r²SCAN+rVV10 predicts that acetylacetone (enol) adsorbed on 4H-SiC(000-1), with one H on each top C atom (coverage 1.02 per nm², intact) has a closest nonbonded H···H contact between adsorbate and surface of 2.26 Å.